Calculated properties

a C dangling bond (backed by three Si, a C adatom over a second-layer C) near the interface of nitrided SiO2 on the polar faces of 4H-SiC (0.5 Å into the amorphous SiO2 from interface 1, the Si face, (0001), of 4H-SiC against nitrided SiO2, total charge +1, reaction: C-H + H in a bond of the channel → bare C + H2) was studied in DFT-r2SCAN (remark: one path at one site in one model; the bonds that change differ from those named; an end point may not be fully relaxed; more than one step, with one saddle converged; the same calculation in HSE06 missed its lab check), where its energy of the transition state relative to the neutral dangling bond alone, H2 in the gas and a hole at the valence edge of 4H-SiC equals -0.67 eV.